Computed values

Within PET-OMat-S (machine-learned potential), Fe2NdSi2 in I4/mmm is found to have an average volume per atom of 16 Å^3/atom.

Within r²SCAN, Hf2Ni2Zn3 in C2/m is found to have a minimum nearest-neighbour distance of 2.447 Å.